Calculated properties

rhombohedral InAl4NSb4 in R3m | r2SCAN | ρ_calc 4.525 g/cc | avg. NN distance r_NN 2.470 angstrom | cell length a 4.214 angstrom | lattice constant c 51.82 angstrom | average distance from the Sb site to its 4 nearest neighbors 2.666 angstrom
Sr2Ag2TiSe5 in C2/m | r2SCAN | ρ_calc 5.676 g/cc | avg. NN distance r_NN 2.702 angstrom | cell length a 13.22 angstrom | lattice parameter b 3.998 angstrom | lattice constant c 10.64 angstrom | β angle of the conventional unit cell 119.8 °
CClN in Imm2 | HSE06+D3 | ρ_calc 1.483 g/cc | avg. NN distance r_NN 1.306 angstrom | cell length a 3.949 angstrom | lattice parameter b 6.182 angstrom | lattice constant c 5.639 angstrom | first-shell ⟨d⟩ at the Cl site 1.606 angstrom
monoclinic Cu2ZnGeS2Se2 in C2 | HSE06 | ρ_calc 4.960 g/cc | avg. NN distance r_NN 2.310 angstrom | cell length a 12.24 angstrom | lattice parameter b 5.439 angstrom | lattice constant c 5.451 angstrom | β angle of the conventional unit cell 116.0 °
rhombohedral Sc3Ag3ReSe8 in R-3m | r2SCAN | ρ_calc 6.138 g/cc | avg. NN distance r_NN 2.678 angstrom | cell length a 7.673 angstrom | lattice constant c 20.32 angstrom | average distance from the Re site to its 6 nearest neighbors 2.587 angstrom
rhombohedral CoGeO3 in R32 | r2SCAN | ρ_calc 6.123 g/cc | avg. NN distance r_NN 1.925 angstrom | cell length a 5.041 angstrom | lattice constant c 13.27 angstrom | average distance from the Co site to its 6 nearest neighbors 2.104 angstrom
V5Se4 in I4/m | PBEsol | ρ_calc 6.867 g/cc | avg. NN distance r_NN 2.456 angstrom | cell length a 9.191 angstrom | lattice constant c 3.267 angstrom | first-shell ⟨d⟩ at the V site 2.764 angstrom
tetragonal MgPd5Cd2 in I4/mmm | r2SCAN | ρ_calc 10.09 g/cc | avg. NN distance r_NN 2.753 angstrom | cell length a 4.274 angstrom | lattice constant c 14.07 angstrom | average distance from the Cd site to its 12 nearest neighbors 2.871 angstrom
orthorhombic V5Tl in Cmmm | r2SCAN | ρ_calc 8.672 g/cc | avg. NN distance r_NN 2.511 angstrom | cell length a 4.469 angstrom | lattice parameter b 12.46 angstrom | lattice constant c 3.158 angstrom | average distance from the Tl site to its 14 nearest neighbors 2.902 angstrom
rhombohedral Zn7S5SeTe in R3m | r2SCAN | ρ_calc 5.561 g/cc | avg. NN distance r_NN 2.540 angstrom | cell length a 3.651 angstrom | lattice constant c 63.99 angstrom | average distance from the Zn site to its 6 nearest neighbors 2.606 angstrom
monoclinic Y4SnWS2 in P2/m | r2SCAN | ρ_calc 6.300 g/cc | avg. NN distance r_NN 2.832 angstrom | cell length a 6.490 angstrom | lattice parameter b 3.713 angstrom | lattice constant c 8.172 angstrom | β angle of the conventional unit cell 104.8 °
rhombohedral PtCu3Al3 in R3m | r2SCAN | ρ_calc 8.117 g/cc | avg. NN distance r_NN 2.575 angstrom | cell length a 2.784 angstrom | lattice constant c 42.68 angstrom | average distance from the Pt site to its 12 nearest neighbors 2.712 angstrom
rhombohedral Sc4S3 in R-3m | r²SCAN+rVV10 | ρ_calc 3.454 g/cc | avg. NN distance r_NN 2.573 angstrom | cell length a 3.611 angstrom | lattice constant c 35.25 angstrom | first-shell ⟨d⟩ at the Sc site 2.586 angstrom
monoclinic In2HfZrF10 in Cm | PBEsol | ρ_calc 3.889 g/cc | avg. NN distance r_NN 2.078 angstrom | cell length a 10.11 angstrom | lattice parameter b 7.749 angstrom | lattice constant c 8.317 angstrom | β angle of the conventional unit cell 115.3 °
cubic Ni2CoGe in F-43m | PBEsol | ρ_calc 9.435 g/cc | avg. NN distance r_NN 2.423 angstrom | cell length a 5.596 angstrom | average distance from the Ge site to its 8 nearest neighbors 2.423 angstrom
rhombohedral CsYbO2 in R-3m | HSE06 | ρ_calc 7.987 g/cc | avg. NN distance r_NN 2.468 angstrom | cell length a 3.455 angstrom | lattice constant c 20.40 angstrom | average distance from the Cs site to its 6 nearest neighbors 3.049 angstrom
tetragonal SrCaMgIn7 in P-4m2 | r2SCAN (remark: doubtful: two programs disagree under PBEsol) | ρ_calc 5.665 g/cc
tetragonal Co2Pd2SbAs in P4mm | r2SCAN | ρ_calc 9.826 g/cc | avg. NN distance r_NN 2.408 angstrom | cell length a 3.762 angstrom | lattice constant c 6.299 angstrom | average distance from the Co site to its 12 nearest neighbors 2.673 angstrom
tetragonal Ir4Ru5Ni in P4/mmm | r2SCAN | ρ_calc 16.31 g/cc | avg. NN distance r_NN 2.651 angstrom | cell length a 2.690 angstrom | lattice constant c 18.76 angstrom | average distance from the Ru site to its 12 nearest neighbors 2.678 angstrom
Mg6WO8 in Fm-3m | r2SCAN | ρ_calc 4.994 g/cc | avg. NN distance r_NN 2.077 angstrom | cell length a 8.475 angstrom | average distance from the W site to its 6 nearest neighbors 2.028 angstrom
2H-LiTaSe2 in P63/mmc | PBEsol | ρ_calc 8.175 g/cc | avg. NN distance r_NN 2.608 angstrom | cell length a 3.463 angstrom | lattice constant c 13.53 angstrom | average distance from the Se site to its 6 nearest neighbors 2.619 angstrom
orthorhombic Mg3As2O8 in Cmce | r2SCAN | ρ_calc 4.186 g/cc | avg. NN distance r_NN 1.776 angstrom | cell length a 6.013 angstrom | lattice parameter b 11.29 angstrom | lattice constant c 8.197 angstrom | average distance from the As site to its 4 nearest neighbors 1.707 angstrom
hexagonal CaAgAs in P63mc | PBEsol | ρ_calc 5.795 g/cc | avg. NN distance r_NN 2.742 angstrom | cell length a 4.439 angstrom | lattice constant c 7.486 angstrom | average distance from the Ag site to its 3 nearest neighbors 2.606 angstrom
tetragonal Rb2TiClBr5 in I4mm | HSE06 | ρ_calc 3.628 g/cc | avg. NN distance r_NN 2.743 angstrom | cell length a 7.537 angstrom | lattice constant c 10.53 angstrom | average distance from the Ti site to its 6 nearest neighbors 2.478 angstrom